Calculated properties

| Compound | Case | Functional | Remark | Result |
|---|---|---|---|---|
| gas-phase reaction TaF4(NMe2) → TaF3(NMe2) + F | - | ωB97M(2)//PBE0-D3(BJ) | - | bond dissociation enthalpy at 298 K 589.0 kJ/mol |
| reaction H2* → 2 H* on Si-terminated tetragonal MoSi2(112) precovered with 3.2 CH per nm² | 1.24 nm² cell | RPBE//rev-vdW-DF2 | the surface itself rearranges; it binds differently on the clean surface | energy of the transition state less that on the clean surface, both relative to the gas -0.12 eV |